Computed values

When neutral V_Ga (site 4 of 5) in Al2As6Ga5Sb [R3m, No. 160] (42-atom cell) is calculated with PBEsol (remark: doubtful: it relaxed to a cell whose proportions differ from the given one's by over 8%), the calculated gap between filled and empty levels is 0.000 eV.